Simulation summary

We ran DFT (r2SCAN) on IrInSc2O8 (Cmmm, No. 65) and found that its average volume per atom is 12.1 A^3/atom.

We ran r2SCAN+U+rVV10 on Tutton's salt (NH4)2Co(SO4)2·6H2O and found that its total magnetic moment per atom is 0.08 μ_B/atom.

When RuTiSi (Ima2, No. 46) is calculated with DFT (r2SCAN), the intensity reflection coefficient at 450 nm is 56 %, the intensity reflection coefficient at 550 nm is 56 %, the intensity reflection coefficient at 633 nm is 56 % and the intensity reflection coefficient at 650 nm is 56 %.

When Pd4Y2P3 (I-4m2, No. 119) is calculated with DFT (r2SCAN), the mean Bader charge on yttrium atoms is 1.83 e, the mean Bader charge on palladium atoms is -0.44 e and the mean Bader charge on phosphorus atoms is -0.63 e.